Calculated properties

crystal & symmetry & system & method & remark & result \\
\hline
alpha-quartz SiO2 & P3221, trigonal & F incorporated on the O sublattice, net spin 0 μB at charge +1 and 1 μB at charge 0 & DD-r²SCAN & one charge is never the lowest (negative U); one vibration describes it poorly; from an extrapolated curve; such barriers missed their lab check, and real ones can be far lower & classical thermal barrier for electron capture from the 1D configuration-coordinate model, starting charge state +1 0.12 eV; electron capture barrier from Marcus theory (initial charge state +1) 0.01 eV; Eb (Marcus), hole capture, q = 0 0.72 eV \\
amorphous InGaZnO4 with 6.9 OH per nm² & - & F atom (bonded to W; accepting an H bond from O; one of 4 alike) of intact adsorbed WF6, coverage 0.86 per nm² & r²SCAN ΔSCF on r²SCAN+rVV10 geometries & not checked against measurements; one small patch, and a learned potential made the glass; the surface is metastable, as it has a lower form; a bond of the surface opens & ΔEB(F 1s) relative to W-bonded F in WF6 gas -3.54 eV; initial-state contribution to the F 1s core-level shift relative to F bonded to W in gas-phase WF6 -2.41 eV; final-state effect on the F 1s core-electron binding energy shift from F bonded to W in gaseous WF6 -1.13 eV \\